Simulation summary

Calculations on Mg-substituted m-phase HfO<sub>2</sub> (P21/c) with a Mg cation fraction of 3.12% and a compensating O-vacancy fraction of 1.56% (epitaxially strained to the (111) plane of the polar phase at +2% biaxial strain, in its own lowest-energy orientation, single Hf<sub>31</sub>MgO<sub>63</sub> SQS) with r²SCAN (remark: not checked against measurements) yield an ε<sub>r</sub>^S (static, mean) of 18.4, a zero-frequency out-of-plane permittivity, strain-clamped, with long axis roughly 55° and twofold axis roughly 55° from the film normal and the normal in the obtuse monoclinic angle of 19.5, a mean electronic dielectric constant of 4.61, a smallest principal component of the clamped static dielectric tensor of 15.3, an ε<sub>2</sub>^S (static, ε<sub>1</sub>^S ≤ ε<sub>2</sub>^S ≤ ε<sub>3</sub>^S, principal values) of 19.7 and a greatest principal value of the static relative permittivity tensor at zero strain change of 20.2.
Calculations on ZrO<sub>2</sub> (Pca2₁) ((011) film, ε<sub>xx</sub> = ε<sub>yy</sub> = +1%) with GGA-PBEsol (remark: not checked against measurements) yield an ε<sub>r</sub>^S (static, mean) of 27.4, a clamped out-of-plane dielectric constant of the film (static) of 29.1, a mean electronic dielectric constant of 5.52, an ε<sub>a</sub> at fixed strain (static, long axis) of 23.4, an ε<sub>22</sub>^S (static) of 29.9 and a static dielectric tensor component ε<sub>33</sub> at fixed strain, with 3 along the polar axis c of 28.9.